Calculated properties

When orthorhombic Na3VSe4 (Pnma) is calculated with r2SCAN+rVV10, the ρ is 3.61 g/cm3, the E_hull (compound itself excluded from the hull) is 11 meV per atom and the cohesion energy is 3.46 eV per atom.
We ran r²SCAN on tetragonal Ir3Zn2Al2 (I4/mmm) and found that its total magnetic moment per atom is 0.00 μB per atom.
We ran r²SCAN on Cd3SnP2Se2 (P-4m2) and found that its ρ is 5.18 g/cm3, its E_hull (compound itself excluded from the hull) is 20 meV per atom and its cohesion energy is 2.74 eV per atom.
When MnCo (P4/mmm) is calculated with r²SCAN, the shear modulus G is 87 GPa and the Young's modulus is 215 GPa.
We ran r²SCAN on monoclinic K15Sc7Ir8O30(10-1) (Cm) (remark: may be polar) and found that its E_surf is 1.06 J m-2.
We ran r²SCAN on monoclinic Li7AgCo8C32O32 (Cm) and found that its ρ is 1.90 g/cm3, its E_hull (compound itself excluded from the hull) is 342 meV per atom and its cohesion energy is 5.64 eV per atom.
We ran r²SCAN on orthorhombic YB2C2(011) (Pbam) and found that its E_surf is 2.17 J m-2.
When tetragonal Lu2RuAl(001) (P4/mmm) is calculated with r²SCAN, the E_surf is 1.38 J m-2.